At the r²SCAN with semicore states level, an In atom (bonded to 5 O at 2.10 to 2.17 Å) in amorphous InGaZnO4 (cooled at 270 K/ps) (defect-free, quenched sample 1) (remark: such values missed their lab check, which had only other elements; a learned potential made the glass; the sign means little, as η is near 1) shows a C_Q(¹¹⁵In) of 158 MHz.